Calculated properties

PBEsol at r²SCAN's lattice run on Si, C_Si-Fᵢ complex, charge +1, C1 but nearly Cs symmetry, local vibrational mode: the 3rd highest of 4, mainly a stretch of Si-F finished: ω_harm (64-site cell, 1 k-point) = 548 cm^-1
transition-state theory on PBE0-D3(BJ) run on the gas-phase reaction PH3 + H2O → PH2(OH) + H2 (remark: not checked against measurements; the barrier from the reactants' complex may be much higher) finished: base-10 logarithm of the per-molecule reaction rate in s⁻¹ at 200 °C and p(co-reactant) = 100 Pa = -25.8, base-10 logarithm of the per-molecule reaction rate in s⁻¹ at 300 °C and p(co-reactant) = 100 Pa = -20.7, base-10 logarithm of the per-molecule reaction rate in s⁻¹ at 400 °C and p(co-reactant) = 100 Pa = -17.1
scalar-relativistic ωB97M-V run on C + Hg system (two neutral atoms in free space), pair energy minus the sum of the isolated-atom energies, lowest state found (remark: not checked against measurements) finished: energy relative to the separated atoms at R = 1.8 Å = 0.242 eV, energy relative to the separated atoms at R = 2 Å = -0.435 eV
transition-state theory on CCSD(T)//PBE0-D3(BJ) run on gas-phase reaction Ti(NMe2)3(OiPr) → Ti(NMe2)3(OH) + propene (remark: not checked against measurements) finished: log10 of the high-pressure-limit unimolecular rate constant k∞ in s⁻¹ at 200 °C = -16.5, log10 of the high-pressure-limit unimolecular rate constant k∞ in s⁻¹ at 300 °C = -11.2, log10 of the high-pressure-limit unimolecular rate constant k∞ in s⁻¹ at 400 °C = -7.5
BEEF-vdW on rescaled rev-vdW-DF2 geometries run on single Sn-for-Ni substitution 0.5 Å under the mixed Ni–Si termination of NiSi(111), lattice constants ordered b < a < c (remark: the same calculation in rev-vdW-DF2 missed its lab check on pure metals; a host atom moved far off its site; reference state: metastable, as a structure with a displaced host atom lies over 1 eV lower) finished: segregation energy relative to the equivalent site 4.0 Å below the surface (negative if this site is favored) = -3.14 eV
rev-vdW-DF2 run on SiH₂F(a) → SiH₂(a) + F(a) on the Si-terminated (111) face of NiSi₂ (remark: this method missed its lab check) finished: energy barrier for the surface reaction from the adsorbed initial state = 0.77 eV
B2GP-PLYP-D3(BJ)//ωB97X-D3(BJ) run on gas-phase ion-pair formation e⁻ + In(C5Me5)Me → InMe⁺ + C5Me5⁻ + e⁻ (remark: not checked against measurements) finished: 0 K thermochemical limit for the reaction = 7.12 eV
rev-vdW-DF2//r²SCAN+rVV10 run on Ti(OiPr)4 adsorbed on amorphous InGaZnO4 with 6.9 OH per nm², molecularly adsorbed at 0.43 per nm² (remark: not checked against measurements; partly dissociated, with a bond stretched by over 18%; one small patch, and a learned potential made the glass; the surface is metastable, as it has a lower form; a bond of the surface opens) finished: E_ads (negative for stable adsorption) = -2.29 eV
r²SCAN + T-matrix and Boltzmann transport run on GaN, Znᵢ, defects of charge +2 at 1 × 10²⁰ cm⁻³, no scattering by free electrons or holes (remark: this method missed its lab check on dopants that give free carriers; the defect's scattering is probably a little low) finished: mode-averaged phonon-defect scattering rate at ν = 1 THz = 0.12 ns⁻¹, mode-averaged phonon-defect scattering rate at ν = 1.5 THz = 0.76 ns⁻¹, mode-averaged phonon-defect scattering rate at ν = 2 THz = 3.4 ns⁻¹, mode-averaged phonon-defect scattering rate at ν = 3 THz = 95 ns⁻¹, mode-averaged phonon-defect scattering rate at ν = 4 THz = 110 ns⁻¹, mode-averaged phonon-defect scattering rate at ν = 6 THz = 110 ns⁻¹
ωB97M-V//PBE0-D3(BJ) run on the gas-phase reaction Al(CH3CH(CH2)CH3)2Cp → Al(CH3CH(CH2)CH3)(CH3)Cp + CH3CHCH2 (remark: not checked against measurements) finished: enthalpy change for the reaction at 298 K = 81.9 kJ mol⁻¹
rev-vdW-DF2//r²SCAN+rVV10 run on 2,2,6,6-tetramethyl-3,5-heptanedione (enol) adsorbed on amorphous HfO2 with 6.7 OH per nm², coverage 0.42 per nm², intact (remark: not checked against measurements; one small patch, and a learned potential made the glass) finished: E_ads (negative for stable adsorption) = -1.32 eV
HISS run on V_O near the a-Al₂O₃/a-In₃GaZn₂O₈ interface, at a depth of 3.2 Å in amorphous Al₂O₃ from interface 2, 3-fold coordinated by Al (remark: one site in one model; one charge is only metastable; a nearby site is lower; a lower state of another sort isn't counted; not converged with the cell's size; a lower structure may be missing; the same calculation in HSE06 missed its lab check) finished: Fermi level above the amorphous In₃GaZn₂O₈ VBM at which charge states +2 and +1 have equal formation energy = 4.79 eV, Fermi level above the amorphous In₃GaZn₂O₈ VBM at which charge states +2 and 0 have equal formation energy = 4.08 eV
ωB97M-V/C-PCM//B3LYP-D4 with no outer waters run on complexation equilibrium [Pb(H₂O)₆]²⁺ + C₂O₄²⁻ ⇌ [Pb(C₂O₄)(H₂O)₂] + 4 H₂O in water, ligand, in any protonation state: oxalate (remark: the same calculation in ωB97M-V/SMD missed its lab check) finished: base-10 logarithm of the binding constant K at 25 °C = 21.6
PBE0-D3(BJ)//ωB97X-D3(BJ) run on the gas-phase ion-pair formation e⁻ + C2F3Cl → CFClCF⁺ + F⁻ + e⁻, parent molecule: chlorotrifluoroethylene (remark: not checked against measurements; a ground state's spin is unsure) finished: 0 K thermochemical limit for the reaction = 11.66 eV
DFT-r2SCAN run on Al in #225, cleavage fracture on a (111) plane decorated with Te_Al substitutional defects, Γ_Te = 3.63 nm⁻² (1 per 4 primitive 2D cells), cell charge q = 0, cut between atomic planes spaced by 2.30 Å, post-cleavage state with Te on the geometry-optimized surface finished: work function φ (of the face with Te) = 4.49 eV
DFT-r2SCAN run on beta-Ga2O3 in C2/m, Tc on Ga's site, on the Ga site with 4 O neighbours at a mean 1.84 Å, net spin 1 μB at charge +3 and 2 μB at charge +2, in a metastable form at charge +2 (remark: such values missed their lab check) finished: full width at half maximum of the emission band at 0 K for electron capture at charge +3 = 0.54 eV
ωB97M-V//ωB97X-D3(BJ) run on Re + O⁺ dissociation channel of gas-phase ReO⁺ (remark: not checked against measurements; a ground state's spin is unsure) finished: dissociation energy D_0 = 10.21 eV
PBE0-D3(BJ)//ωB97X-D3(BJ) run on gas-phase dissociative ionization e⁻ + GaMe(NCO) → GaMe⁺ + NCO + 2 e⁻ (remark: not checked against measurements) finished: 0 K thermochemical limit for the reaction = 10.68 eV
ωB97M-V/SMD//B3LYP-D4 run on transition state in the aqueous oxidation of the Si-Si bond of Si(SiH3)2(OH)-SiH3 (a cluster model of silicon) by Cl2, 3 further explicit waters, etchant at 1 mol/L, one-step oxidation; at this point: 2 Si-Cl bonds form, Si-Si breaks and Cl-Cl breaks finished: Si-Si WBO (bond to leaving group) = 0.74, central Si atomic charge (IAO) = 0.53 e, leaving Si atom charge (IAO) = 0.39 e, Wiberg bond index of the forming Si–Cl bond = 0.16
ωB97M-V//ωB97X-D3(BJ) run on the gas-phase dissociative ionization e⁻ + Rh(acac)(chd) → Rh(acac)⁺ + chd + 2 e⁻, acac: acetylacetonato, chd: 1,3-cyclohexadiene (remark: not checked against measurements) finished: 0 K thermochemical limit for the reaction = 9.93 eV
r²SCAN+rVV10 run on perovskite-phase CaTiO₃ with Sn occupying 5 of the Ti sites in 8 formula units, single SQS, zero stress, space group P1, pseudocubic axes with a ≤ b ≤ c (remark: not checked against measurements; includes local shifts around the defects) finished: avg. Ti polar shift ∥ a = 0.058 Å, mean Ti polar displacement along the b axis = 0.000 Å, mean polar displacement Δ_Ti along c = 0.062 Å, ionic dipole moment per unit volume from formal charges = 4.9 μC/cm2
HSE06 on r²SCAN geometries run on amorphous In-Zn-O with In:Zn = 1:3, O atom (bonded to 1 In and 3 Zn; 3.15 Å from the defect) at interstitial H (charge +1; as a hydroxyl; nearest metals Zn at 2.4 Å, Zn at 2.5 Å, Zn at 2.5 Å, Zn at 2.5 Å and In at 2.6 Å) (remark: such values missed their lab check; a learned potential made the glass) finished: ¹⁷O C_Q = -1.65 MHz
rev-vdW-DF2 run on solid Sn(C6H11S)4 (C6H11S has SMILES [S-]C1CCCCC1), molecular crystal, space group P42/n, 2 formula units per primitive cell finished: calculated density = 1.405 g/cm^3, lattice constant a = 11.714 Å, lattice constant c = 9.981 Å, lowest optical phonon frequency at Γ = 31 cm^-1
DFT-r2SCAN run on La2O3 in P-3m1, A-type structure finished: Bader charge of O (on the site beside 4 La) = -1.37 e, Bader charge of La (on the site beside 7 O) = 2.08 e, Bader charge of O (on the site beside 6 La and 6 O) = -1.44 e
DFT-r2SCAN run on Ba_i in amorphous Si₃N₄, q = 0, average of the lowest-energy sites of the cells (remark: this method missed its lab check; a learned potential made the glass; the guest binds to a flaw of the glass in some cells) finished: nearest-neighbor distance of Ba = 2.56 Å
DFT-HSE06 run on β-Si₃N₄ in #176, C_N-v_N complex, charge +1, spin 1/2, on the N site with 3 Si at a mean 1.74 Å and the N site with 3 Si at a mean 1.74 Å, about C1 symmetry, nucleus: N with 3 Si at 1.72 to 1.74 Å, 2.8 Å from the atom with the most spin (remark: this charge is never the stable one) finished: nitrogen-14 hyperfine interaction tensor eigenvalue closest to zero = 5.18 MHz, ¹⁴N principal hyperfine coupling constant (middle by magnitude) = 5.23 MHz, principal ¹⁴N hyperfine coupling constant of largest magnitude = 9.57 MHz, core-polarization contribution to the ¹⁴N isotropic hyperfine coupling constant = -1.24 MHz
r²SCAN-D4//ωB97X-D3(BJ) run on gas-phase dissociative ionization e⁻ + BCl3(NMe3) → BCl3 + NMe3⁺ + 2 e⁻ (remark: not checked against measurements) finished: 0 K thermochemical limit for the reaction = 8.69 eV
harmonic transition-state theory on RPBE//rev-vdW-DF2 run on cyclo[CH₂CH₂CH₂CH₂CH₂CH]* → cyclo[CH₂CH₂CH₂CH₂CHCH]* + H* on Rh(111) finished: log10 of the rate constant of the forward reaction in s⁻¹ at 200 °C = 8.0, log10 of the rate constant of the forward reaction in s⁻¹ at 300 °C = 8.9, log10 of the rate constant of the forward reaction in s⁻¹ at 400 °C = 9.5, log10 of the reverse reaction rate per site in s⁻¹ at unit coverages and 300 °C = 6.1
vdW-DF2 run on GeCl₂ adsorption complex on clean Cu(111), molecularly adsorbed at 1.14 per nm² (remark: at best metastable, as a reacted form is lower in r2SCAN+rVV10) finished: closest bonding distance of adsorbate Ge to surface Cu = 2.56 Å
ωB97X-D3(BJ) run on gaseous 4-NCC6H4NH2, name: 4-aminobenzonitrile finished: q_Hirshfeld(NH₂ group) = 0.08 e, q_min (Hirshfeld, one C atom without attached H) = -0.02 e, highest Hirshfeld charge among C atoms not bonded to H = 0.08 e, lowest net Hirshfeld charge on any CH fragment = -0.01 e, highest sum of Hirshfeld atomic charges within one CH group = 0.04 e, Hirshfeld charge q of the N atom without N–H bonds = -0.25 e
rev-vdW-DF2 run on reaction BC* → B* + C* on Al-terminated θ-CuAl2(001) (remark: the saddle has no imaginary mode on a rigid slab; the barrier may be too low, as DFT didn't follow the whole path) finished: B-C bond length in the transition state (breaking bond) = 2.72 Å, net Bader charge on the adsorbate in the activated complex = -3.97 e, ZPVE correction to the forward barrier height = -0.06 eV
rev-vdW-DF2 run on α-cristobalite SiO2(101) with 4.9 single silanols per nm², band of the Si-C stretch of CH2 bonded to C and Si (mixed with the skeletal bend at Si bonded to C, two Cl and O; symmetric Si-O stretch of O bonded to two Si; one mode per cell) at the reacting site after the step O-H* + Si(nPr)Cl3 → O-Si(nPr)Cl2* + HCl, 1.6 nm² cell (remark: not checked against measurements; the product may have lower forms) finished: IIR per cell (E ⊥ surface) = 0.3 km/mol